Computed values

adlayer of acac on Al/Cu-terminated θ-CuAl2(101), 1.41 nm² cell, acac: acetylacetonate
functional: optB88-vdW//rev-vdW-DF2
remark: not checked against measurements
ΔE_f per adsorbate at θ = 0.7 nm⁻² (ref. CH4(g), H2O(g), H2(g)): 3.08 eV
ΔE_f per adsorbate at θ = 1.4 nm⁻² (ref. CH4(g), H2O(g), H2(g)): 3.08 eV
ΔE_f per adsorbate at θ = 2.1 nm⁻² (ref. CH4(g), H2O(g), H2(g)): 3.17 eV
ΔE_f per adsorbate at θ = 2.8 nm⁻² (ref. CH4(g), H2O(g), H2(g)): 3.28 eV
ΔE_f per adsorbate at θ = 3.6 nm⁻² (ref. CH4(g), H2O(g), H2(g)): 3.35 eV

an adlayer of NH2 on Al-terminated D023-ZrAl3(110), 1.47 nm² cell
functional: rev-vdW-DF2
remark: not checked against measurements
average formation energy per adsorbate with respect to NH3 and H2 gases, 0.7 adsorbates/nm²: -1.52 eV
average formation energy per adsorbate with respect to NH3 and H2 gases, 2.0 adsorbates/nm²: -1.49 eV
average formation energy per adsorbate with respect to NH3 and H2 gases, 4.1 adsorbates/nm²: -1.18 eV
average formation energy per adsorbate with respect to NH3 and H2 gases, 6.1 adsorbates/nm²: -1.00 eV